{"formula": "HfNb5CN5", "sg": "P3m1", "case": "at 4 GPa", "xc": "r²SCAN", "(V − V0)/V0 [%]": -1.528}
{"formula": "ordered WS0.75Se1.25", "sg": "Pm", "case": "+3.6% shear deformation between [010] and [001]", "xc": "LDA", "hole eff. mass (directional harmonic avg.) [mₑ]": 0.775, "strain energy per atom [meV per atom]": 1.543, "shear stress component [GPa]": 0.710}
{"formula": "indium gold antimonide (InAu2Sb3)", "sg": "P3m1", "xc": "PBEsol", "ΔEf [eV/atom]": 0.05}
{"formula": "Ba2CrOF6", "sg": "Cc", "xc": "r²SCAN", "magnetic moment per atom [μB per atom]": 0.20}
{"formula": "SrPbZrSnO6", "sg": "Pm", "xc": "SevenNet-l3i5 (machine-learned potential)", "arithmetic mean of the Voigt and Reuss shear moduli [GPa]": 60.61, "modulus of elasticity (Hill average) [GPa]": 156.7}
{"formula": "ordered Mg0.875Zn0.125O", "sg": "Cmmm", "xc": "PBE+U", "average volume per atom [Å^3/atom]": 9.7}
{"formula": "Be2LuN2Cl", "sg": "P-6m2", "xc": "PW91", "calculated smallest direct gap [eV]": 1.650}
{"formula": "intermetallic YCu4Al8", "sg": "I4/mmm", "case": "biaxially strained by +3% in the (001) plane", "xc": "PET-OMAD-S (machine-learned potential)", "average volume per atom [Å^3/atom]": 15.5}
{"formula": "potassium bismuth hafnium oxide (KBiHf2O6)", "sg": "P4/mmm", "xc": "MACE-MPA-0 (machine-learned potential)", "softest optical mode frequency at q = 0 (negative if unstable) [cm-1]": -160.2}
{"formula": "ordered Rb0.4K0.6Cl", "sg": "C2/m", "case": "biaxially strained by +2.4% in the (010) plane", "xc": "PBEsol", "hole eff. mass (directional harmonic avg.) [mₑ]": 1.390, "strain energy per atom [meV per atom]": 2.323, "average in-plane stress (tensile positive) [GPa]": 0.775}
{"formula": "magnesium zinc oxide (MgZn2O3)", "sg": "P63mc", "case": "[1-100] axis strained uniaxially by +1.6%", "xc": "PBEsol", "strain averaged over the two transverse directions [%]": -0.588}
{"formula": "Sb2STe2", "case": "isolated sheet, +0.75% equibiaxial in-plane strain", "xc": "PBE+D3", "remark": "without LO-TO splitting", "highest phonon wavenumber at q = 0 (without LO–TO splitting) [cm-1]": 219}
{"formula": "tantalum vanadium selenide (TaVSe5)", "sg": "I4mm", "xc": "PBEsol", "theoretical density [g/cm^3]": 4.107, "avg. NN distance rNN [Å]": 2.333, "a-axis length [Å]": 6.581, "lattice parameter c [Å]": 11.70, "mean distance between the selenium site and the 2 closest atoms [Å]": 2.387}
{"formula": "lithium manganese nickel oxide (Li6MnNi2O6)", "sg": "C2/c", "xc": "PBE+U", "average volume per atom [Å^3/atom]": 9.2}
{"formula": "strontium zinc antimonide (SrZn2Sb2)", "sg": "P-3m1", "xc": "LDA", "remark": "doubtful", "N(E) within ~0.2 eV of EF [states/eV per atom]": 0.046}
{"formula": "TaMoCN", "sg": "Cm", "xc": "PBEsol", "average volume per atom [Å^3/atom]": 10.4}
{"formula": "germanium disulphide", "case": "isolated sheet, +0.8% equibiaxial in-plane strain", "xc": "HSE06", "calculated smallest direct gap [eV]": 2.725}
{"formula": "sodium manganese fluoride (Na2MnF6)", "sg": "P-3m1", "xc": "PBE+U", "ΔEf [eV/atom]": -2.81}
{"formula": "SrSnO2S", "sg": "P4/mmm", "xc": "PBEsol", "remark": "doubtful", "N(E) within ~0.2 eV of EF [states/eV per atom]": 0.063}
{"formula": "PbO", "case": "sheet, +0.75% biaxial strain in its plane", "xc": "PBEsol", "strain energy per atom [meV per atom]": 0.782, "average in-plane stress σ2D (+ tensile, − compressive) [N/m]": 0.413}
{"formula": "intermetallic Au4CuAgSn6", "sg": "P3m1", "xc": "PBEsol", "average volume per atom [Å^3/atom]": 21.8}
{"formula": "B2AsSb", "sg": "P-4m2", "case": "biaxially strained by +2% in the (001) plane", "xc": "PBE", "softest optical mode frequency at q = 0 (negative if unstable) [cm-1]": 156.1}
{"formula": "Y4Bi2NbSbO14", "sg": "C2/m", "xc": "PBE0", "calculated electronic band gap [eV]": 3.87}
{"formula": "bismuth sulphide", "sg": "R-3m", "case": "biaxially strained by -1.5% in the (0001) plane", "xc": "optB88-vdW", "strain energy per atom [meV per atom]": 3.640, "average in-plane stress (tensile positive) [GPa]": -1.466}